First-principles data

* I4/mmm Bi2O2Se(101) on P21/m PbTi3O7(001): r2SCAN+rVV10 work of separation 1.12 J/m², d_min (film–substrate) 1.89 angstrom, interface dipole potential -1.87 eV
* Fd-3m Si(100) on Pnnm OsP2(101): r2SCAN+rVV10 work of separation 2.72 J/m², d_min (film–substrate) 2.19 angstrom, interface dipole potential -0.132 eV
* P42/mnm TiO2(100) on P63/m Si3N4(11-20), fit 3: r2SCAN+rVV10 work of separation 2.26 J/m², d_min (film–substrate) 1.63 angstrom, interface dipole potential -2.11 eV
* Pt(100) (Fm-3m) grown on HgF2(111) (Fm-3m), coincidence cell 3: r2SCAN+rVV10 (remark: this method failed a lab check: work of separation) work of separation 1.24 J/m²